HISS predicts that an N dangling bond (backed by two Si) near the interface of SiO2 on Si3N4 (model 2) (0.9 Å into the amorphous Si3N4 from interface 2) (remark: one site in one model; one charge is only metastable; the glass itself may hold the carrier; the defect moves or rebonds away from this site; the same calculation in HSE06 missed its lab check) has a +1/0 CTL referenced to the VBM of amorphous Si3N4 of -0.03 eV.